Calculated properties

rhombohedral AlCo3Y2 [R-3m, rhombohedral] by PBEsol -> DOS within ~0.2 eV of E_F 1.016 states/eV per atom
rhombohedral CdPb3S2Se2 [R3m, rhombohedral], -4.5% strain along the [11-20] axis, no transverse cell relaxation by HSE06 -> calculated E_g 0.7 eV
BaSr2O3 [Immm] by HSE06 -> calculated E_g 3.8 eV
Ba2SrY4O9 [R3] by PBEsol -> ⟨ε_∞⟩ 4.162, mean long-wavelength refractive index 2.040, extraordinary minus ordinary refractive index 0.019